formula & space group & system & theory & result \\
\hline
Ga2Sn2Bi & I4/mmm & neutral Bi vacancy, 25-atom cell & LDA & density of states within about 0.4 eV of the Fermi level 0.499 states/eV per atom \\
hexagonal Hf2W2C3Si & P6_3/mmc, hexagonal & - & PBEsol & density of states within about 0.4 eV of the Fermi level 0.351 states/eV per atom; shear modulus (Hill average) 148.9 GPa; Young's modulus (Hill average) 372.1 GPa; elastic constant C11 429.9 GPa; elastic constant C12 152.3 GPa; elastic constant C13 168.3 GPa \\
trigonal Mg3Pd4In2 & P-3m1, trigonal & - & OFR2 & density of states within about 0.4 eV of the Fermi level 0.375 states/eV per atom \\
cubic WPd12 & Im-3, cubic & neutral interstitial C atom (C_{i}), supercell of 26 atoms & r2SCAN & density of states within about 0.4 eV of the Fermi level 0.843 states/eV per atom \\